Simulation summary

With PET-OMat-S (machine-learned potential), we obtain for hcp zinc ([0001] axis strained uniaxially by +2%) (remark: doubtful: it relaxed to a cell whose proportions differ from the given one's by over 8%) a lowest q = 0 optical phonon frequency ν_opt (minus sign if imaginary) of 60.34 cm-1.
Calculations on Al2S3 (R-3c) (+1% biaxial strain in the (0001) plane) with SevenNet-l3i5 (machine-learned potential) yield a lowest q = 0 optical phonon frequency ν_opt (minus sign if imaginary) of 161.6 cm-1.
With PET-OMat-S (machine-learned potential), we obtain for triclinic CuFeRh2F12 (P-1, triclinic) a lowest q = 0 optical phonon frequency ν_opt (minus sign if imaginary) of 99.52 cm-1.
With SevenNet-0 (machine-learned potential), we obtain for orthorhombic RuCoGeSi (Pmn2_1, orthorhombic) a lowest q = 0 optical phonon frequency ν_opt (minus sign if imaginary) of 78.07 cm-1.
With DFT (r2SCAN), we obtain for orthorhombic PbSnSe2 (Pmm2, orthorhombic) (at the lattice parameters of PbSnS2) a lowest q = 0 optical phonon frequency ν_opt (minus sign if imaginary) of -26.84 cm-1.
Calculations on α-MoB2 (P6/mmm) (+0.75% shear strain between [0001] and [11-20]) with MACE-MPA-0 (machine-learned potential) yield a lowest q = 0 optical phonon frequency ν_opt (minus sign if imaginary) of 326.2 cm-1.
With DFT (r2SCAN), we obtain for trigonal ordered HgS0.5Se0.5 (P3m1, trigonal) a lowest q = 0 optical phonon frequency ν_opt (minus sign if imaginary) of 18.28 cm-1.
Calculations on orthorhombic Cd2ZnTe3 (Imm2, orthorhombic) (ε = +1.5% along [001], all other strain components zero) with DFT (PBEsol) yield a lowest q = 0 optical phonon frequency ν_opt (minus sign if imaginary) of 37.16 cm-1.
With DFT (r2SCAN), we obtain for β-copper(I) chloride a lowest q = 0 optical phonon frequency ν_opt (minus sign if imaginary) of 43.48 cm-1.
Calculations on monoclinic titanium tetrachloride (P2/c, monoclinic) with PBE+D3(BJ) yield a lowest q = 0 optical phonon frequency ν_opt (minus sign if imaginary) of 46.22 cm-1, an average high-frequency dielectric constant of 3.982 and a n∞ (orientational average) of 1.995.
With PBE+D3(BJ), we obtain for tetragonal barium oxide (P4/nmm, tetragonal) a lowest q = 0 optical phonon frequency ν_opt (minus sign if imaginary) of 115.7 cm-1.
Calculations on AlPb2TaO6 (Fm-3m) with SevenNet-0 (machine-learned potential) yield a lowest q = 0 optical phonon frequency ν_opt (minus sign if imaginary) of -38.17 cm-1.
With MACE-MPA-0 (machine-learned potential), we obtain for orthorhombic In3AsSb2 (Imm2, orthorhombic) ([100] axis strained uniaxially by -1.5%) a lowest q = 0 optical phonon frequency ν_opt (minus sign if imaginary) of 44.83 cm-1.
Calculations on orthorhombic hafnium silicate (Cmmm, orthorhombic) ([001] axis strained uniaxially by -1.5%) with DFT (PBE) yield a lowest q = 0 optical phonon frequency ν_opt (minus sign if imaginary) of 151.4 cm-1.
Calculations on CoPtNi2Si4 (Pm) with GFN1-xTB (tight binding) (remark: doubtful: it relaxed to a cell whose proportions differ from the given one's by over 8%) yield a lowest q = 0 optical phonon frequency ν_opt (minus sign if imaginary) of 75.05 cm-1.
Calculations on orthorhombic ordered Si0.5Ge0.5 (Pmma, orthorhombic) ((100) biaxial strain, ε = -2%) with GFN1-xTB (tight binding) yield a lowest q = 0 optical phonon frequency ν_opt (minus sign if imaginary) of 77.26 cm-1.